Calculated properties

formula; symmetry; functional; result
U2As; P21/m; r2SCAN; "mean Bader charge (U) 0.69 e; mean Bader charge (As) -1.38 e"
InSbS4; Imma; r2SCAN; "mean Bader charge (In) 1.43 e; mean Bader charge (Sb) 1.72 e; mean Bader charge (S) -0.79 e"
MnSAt; Pmmn; r2SCAN+rVV10; "mean Bader charge (Mn) 1.23 e; mean Bader charge (S) -0.95 e; mean Bader charge (At) -0.28 e"
Sc5Sn2Bi2; Cmce; r2SCAN; "mean Bader charge (Sc) 1.45 e; mean Bader charge (Sn) -1.91 e; mean Bader charge (Bi) -1.72 e"
NbRhAuZn; P4mm; r2SCAN; "mean Bader charge (Nb) 1.13 e; mean Bader charge (Rh) -0.82 e; mean Bader charge (Au) -0.76 e; mean Bader charge (Zn) 0.45 e"
Na2BaPtH8; P-3m1; r2SCAN; "mean Bader charge (Na) 0.84 e; mean Bader charge (Ba) 1.53 e; mean Bader charge (Pt) 0.01 e; mean Bader charge (H) -0.40 e"
Ti3NiAl3Si2; P-62m; r2SCAN; "mean Bader charge (Ti) 1.27 e; mean Bader charge (Ni) -3.39 e; mean Bader charge (Al) 1.56 e; mean Bader charge (Si) -2.56 e"
fluorite protactinium dioxide; -; r2SCAN; "mean Bader charge (Pa) 2.70 e; mean Bader charge (O) -1.35 e"
Ca8RuAg2; Cm; r2SCAN; "mean Bader charge (Ca) 1.06 e; mean Bader charge (Ru) -3.58 e; mean Bader charge (Ag) -2.46 e"
Tb3Mn2C6; P63/m; r2SCAN; "mean Bader charge (Tb) 1.72 e; mean Bader charge (Mn) 0.69 e; mean Bader charge (C) -1.09 e"
KNiFe(PO4)2; P21/c; r2SCAN+U; "mean Bader charge (K) 0.90 e; mean Bader charge (Ni) 1.41 e; mean Bader charge (Fe) 2.00 e; mean Bader charge (P) 3.88 e; mean Bader charge (O) -1.51 e"
Ba3ThSe7; Imm2; r2SCAN+rVV10; "mean Bader charge (Ba) 1.44 e; mean Bader charge (Th) 2.23 e; mean Bader charge (Se) -0.94 e"